Calculated properties

[DFT (r2SCAN)] TaGe (space group P2_13): DOS within ~0.2 eV of E_F = 0.284 states/eV per atom
[WC+SOC] NiAg3 (space group P4/mmm): DOS within ~0.2 eV of E_F = 0.623 states/eV per atom, avg. Fermi velocity v_F = 4.501 10⁵ m/s